Calculations on an isolated [111] wire in vacuum, 1.33 nm in diameter, of RhAl in #221 (54 atoms per repeat, as Al27Rh27) with RPBE on rescaled r2SCAN geometries (remark: this method missed its lab check on elements' work functions) yield a work function Φ of 4.48 eV.